Ti2NbAl5 (space group I4/mmm) was studied in r2SCAN+DMFT at 600 K with a fixed double counting, where its magnetic ions' share of the states at the poorer edge of the gap by DMFT, taken as 0 if there is no gap or a wide band sets it equals 0.00 %.